Calculated properties

Compound	Case	Functional	Remark	net number of Rh atoms deposited per unit area per cycle at 200 °C [atoms/nm²]
rhodium thermal ALD on the Rh(111) surface by alternating Rh(CH$_{2}$CHCH$_{2}$)$_{3}$ and N$_{2}$O pulses	doses: 10 Pa for 2 s then 100 Pa for 10 s, with 5 s purges	a mean-field microkinetic model on optB88-vdW//rev-vdW-DF2 (worse than guessing on published processes)	this model missed its lab check; the precursor already loosens a ligand as it lands; the model has no sink for the precursor's carbon, so any that stays limits growth; self-limited growth, with solid C favoured	0.48